First-principles data

| formula | system | functional | remark | min. distance to a surface hydrogen atom [Å] | cluster net charge from Bader analysis [e] | Hirshfeld net spin population N↑ − N↓ of the cluster [μ_B] | adhesion energy of the cluster to the support, without cluster relaxation energy (positive = attractive) [eV] |
|---|---|---|---|---|---|---|---|
| a 3-atom Ir cluster on hydroxylated monoclinic HfO2(-111), with 2.3 terminal OH and 2.3 bridging OH per nm² | lowest form found, including any reaction with the surface | r2SCAN+rVV10 | it reacts with the surface, and a lower structure may well be missing | 1.58 | 0.39 | 0.8 | 6.97 |